Calculated properties

adsorbed AlCl3 on Si(111):CH3 with every surface Si site bearing one CH3, coverage 0.87 per nm², intact
functional: r2SCAN+rVV10
min. d(Al–C), adsorbate Al to surface C: 2.44 Å
largest change in Al–Cl bond distance upon adsorption: 0.028 Å